Formula	Symmetry	Functional	Result
TaMo6	C2/m	r2SCAN	ħω_p (intraband, unscreened) 7.34 eV; smallest principal value of unscreened ħω_p 7.22 eV; lowest plasmon energy 11.08 eV; localised surface plasmon Q factor (−ε_1/ε_2) for 633 nm light 0.01; total solar absorptance of an opaque surface 34 %; visible light transmission (VLT) through a 10 nm film 15 %
TlMnPuCl6	P-31c	r2SCAN+U+rVV10	ab-plane effective electron mass 31 m_0